Calculated properties

[MACE-MPA-0 (machine-learned potential)] ordered Ge0.25Si0.75 (space group Pm), neutral Ge vacancy defect (site 3 of 3), 24-atom cell, Ge-rich (remark: doubtful: the cells may differ in a second way, such as a distortion that only some of them made, so their differences needn't come from the stated change): formation energy = 2.91 eV
[r²SCAN+rVV10] B3N2P (space group P3m1), neutral B vacancy defect (next to 4 N), 24-atom cell, from the pure elements (remark: doubtful: it includes the strain energy of another functional's geometry): formation energy = 3.18 eV
[PET-OMAD-S (machine-learned potential)] yttrium oxyselenide (space group P-3m1), (11-20) surface, 5.8 Å film: surface energy = 1.16 J/m2
[GGA-PBE] TiHf2CN2 (space group Imm2): lattice constant a = 3.177 Å, lattice constant b = 4.511 Å, lattice constant c = 9.518 Å, density = 10.83 g/cm³, mean distance to the nearest neighbour = 2.218 Å, shortest distance between two atoms = 2.173 Å
[revPBE+D3] Au3In (space group Pmmn), (100) surface, 9.4 Å film (remark: doubtful: it includes the strain energy of another functional's geometry): surface energy = 1.53 J/m2
[PET-OMAD-S (machine-learned potential)] rhodium ditelluride (space group Pnnm): formation energy = -0.39 eV/atom
[GGA-PBEsol] Ge3Si7 (space group R3m), neutral Ge-on-Si antisite (site 2 of 7), 40-atom cell, Si-rich: formation energy = -0.04 eV
[LAK] yttrium indium nitride (YInN2) (space group I41/amd), (001) surface, 7.0 Å film: ionization energy = 3.88 eV
[GGA-PBE] Ni2PI (space group Pmn21), (100) surface, 5.2 Å film: mean distance to the nearest neighbour = 2.278 Å, distance between the film's outermost nuclei = 5.224 Å, shortest distance between two atoms = 2.185 Å
[GGA-PBE] ordered TiGe0.5Si1.5 (space group C2): volume = 14.7 Å³/atom
[rSCAN] α-Zr (space group P63/mmc): density of states within about 0.4 eV of the Fermi level = 0.953 states/eV per atom
[rigid-ion Morse (force field)] ordered Ge0.5Si0.5O2 (space group P21/c), (010) surface, 8.6 Å film: surface energy = 1.89 J/m2
[r²SCAN] InH2F (space group P4/mmm), O substituting for F, 1 in 8: substitution energy = 3.13 eV
[PET-OMat-S (machine-learned potential)] NaGe2N3 (space group Cmc21), (110) surface, 15.1 Å film: surface energy = 1.06 J/m2
[DFT-LDA] niobium molybdenum selenide (NbMoSe4) (space group P-6m2), neutral Mo vacancy defect, 24-atom cell, from the pure elements (remark: doubtful: it includes the strain energy of another functional's geometry): formation energy = 5.35 eV
[PBE0] Cs4PCl (space group Pmc21), neutral Cl vacancy defect, 24-atom cell: net spin moment of the cell = 1 μB
[MACE-MPA-0 (machine-learned potential)] germanium(II) sulfide, substitutional As on the S site in a sheet, 1 in 16: substitution energy = 1.13 eV
[GGA-PBEsol] ruthenium nickel silicide (RuNiSi2) (space group Pmn21): formation energy = -0.66 eV/atom
[GGA-PBEsol] NbTiCN (space group P4/mmm), neutral N vacancy defect, 32-atom cell: density of states within about 0.4 eV of the Fermi level = 0.384 states/eV per atom
[LAK] ScFeCl6 (space group R3), sheet, 2 layers: electron affinity = 6.42 eV
[DFT-LDA] α-titanium(II) oxide (space group C2/m), (010) surface, 4.1 Å film: work function = 2.99 eV; vs lab value: TiO (phase not stated): work function = 4.7 eV (photoemission spectroscopy)
[r²SCAN] HfZrTi4N6 (space group P-1), neutral Ti vacancy (site 1 of 2), 24-atom cell, from the pure elements: formation energy = 3.25 eV
[revPBE] molybdenum tetraboride (space group Immm), (110) surface, 12.6 Å film: work function = 4.94 eV
[WC] columbium carbide, slab model of the (0001) surface, about 9 Å thick, with Ta for the outermost Nb: density of states within about 0.2 eV of the Fermi level = 0.381 states/eV per atom